Calculations on the In<sub>0.25</sub>Al<sub>0.625</sub>Ga<sub>0.125</sub>N/GaN heterojunction (substrate: GaN(0001)) with HSE06 + spin-orbit coupling yield a CBO (GaN relative to In<sub>0.25</sub>Al<sub>0.625</sub>Ga<sub>0.125</sub>N) of 0.048 eV.
With r²SCAN+rVV10 shifted to the HSE06 gap, we obtain for Rb<sub>2</sub>AuBr<sub>5</sub> [I4mm, #107] a coefficient of direct absorption for 589 nm light of 57 per μm.
Calculations on the 193Ir Mössbauer effect in SrCuIrO<sub>5</sub> [C2/c, #15] with DFT (r2SCAN) yield a QS(Ir) of 1.73 mm/s, a principal EFG component V<sub>zz</sub> at the Ir site of 10.6 ×10²¹ V/m² and an asymmetry parameter of the electric field gradient at Ir of 0.60.
With r²SCAN+rVV10, we obtain for Cu2CrSe4 [I-42m] a √⟨u²⟩ per Cartesian component for Cu at 298 K of 0.121 angstrom, a √⟨u²⟩ per Cartesian component for Cr at 298 K of 0.090 angstrom and a √⟨u²⟩ per Cartesian component for Se at 298 K of 0.115 angstrom.
Calculations on WFeNi<sub>2</sub> [I4/mmm, #139] with r²SCAN + spin-orbit coupling yield a magnetocrystalline anisotropy constant of 9.28 MJ/m³, a magnetic anisotropy ΔE of 2.8 meV per magnetic atom and a μ₀H_a of 55 T.
Calculations on a manganese dopant on an aluminum site (Mn<sub>Al</sub>) in Al<sub>5</sub>As<sub>3</sub>S<sub>3</sub> [Pmm2, #25] (Wyck. 2h, x/a = 0.5, y/b = 0.18, z/c = 0.5, allowed chemical potentials that minimize the defect's E<sub>f</sub>) with r²SCAN with HSE06 band edges yield a formation energy (E<sub>F</sub> = E<sub>g</sub>/2) of 0.88 eV.
Calculations on BSeF [P3m1, #156] (for T = 300 K) with r²SCAN+rVV10 yield a median v<sub>g</sub> (heat carriers, lowest-κ direction) of 1.1 km s⁻¹.
Calculations on Ca<sub>3</sub>MnN<sub>3</sub> [P6<sub>3</sub>/m, #176] with r²SCAN + spin-orbit coupling yield a magnetocrystalline anisotropy constant of -0.26 MJ/m³ and a magnetic anisotropy ΔE of -0.18 meV per magnetic atom.